formula	space group	system	method	remark	result
Ag2Au5Zr	I4/mmm	-	DFT-PBEsol	-	density of states within about 0.2 eV of the Fermi energy 0.345 states/eV per atom
AlAgNiHf	F-43m	lattice fixed to that of TiNiAgAl	WC	-	density of states within about 0.2 eV of the Fermi energy 0.403 states/eV per atom; ⟨v_F⟩ 3.064 10⁵ m/s; max. atomic spin moment m_s 0.000 μ_B
GaHgSe2	I4/mcm	at p = 4 GPa	SCAN	-	density of states within about 0.2 eV of the Fermi energy 0.413 states/eV per atom
Al4TiIr3	P2/m	-	DFT (LDA)	-	density of states within about 0.2 eV of the Fermi energy 0.459 states/eV per atom
Ag2Cu7	P-31m	[0001]–[1-100] shear strain: +3%	DFT-PBEsol	doubtful	density of states within about 0.2 eV of the Fermi energy 0.269 states/eV per atom
AuV8	I4/mmm	-	DFT-PBEsol	-	density of states within about 0.2 eV of the Fermi energy 0.988 states/eV per atom
NiCaO	P42/mmc	lattice fixed to that of CaNiN	DFT (LDA)	doubtful: the average over energy may be far from the value at the Fermi level itself, and can even change the other way	density of states within about 0.2 eV of the Fermi energy 0.362 states/eV per atom
delta-TiH2	Fm-3m	-	DFT (LDA)	-	density of states within about 0.2 eV of the Fermi energy 0.555 states/eV per atom; ⟨v_F⟩ 1.974 10⁵ m/s
Ag6Pd	R-3m	at p = 10 GPa	DFT (r2SCAN)	-	density of states within about 0.2 eV of the Fermi energy 0.243 states/eV per atom
PbInS3	C2/m	-	rev-vdW-DF2	-	density of states within about 0.2 eV of the Fermi energy 0.171 states/eV per atom
GaMg	C2/m	ε_[001] = +0.8%, uniaxial	vdW-DF-cx	-	density of states within about 0.2 eV of the Fermi energy 0.383 states/eV per atom; ⟨v_F⟩ 10.51 10⁵ m/s
NiIrMo	P21/m	-1% (001) biaxial strain	DFT-PBEsol	-	density of states within about 0.2 eV of the Fermi energy 0.742 states/eV per atom; elastic strain energy 3.624 meV atom⁻¹; direction-averaged in-plane stress σ_ip (positive for tension) -4.453 GPa